ilmenite-type TiSnO3 (R-3), (0001) surface, ending in Sn over 3 O, from the bulk band edges by r2SCAN+rVV10 -> ionization potential (IP) 4.64 eV
SnGeTe2 (R3m, rhombohedral), vacant germanium site by HSE06 -> transition level ε(0/-) measured from the VBM 0.00 eV, transition level ε(0/-) measured down from the CBM 0.28 eV, transition level ε(-/2-) measured from the VBM 0.03 eV, transition level ε(-/2-) measured down from the CBM 0.25 eV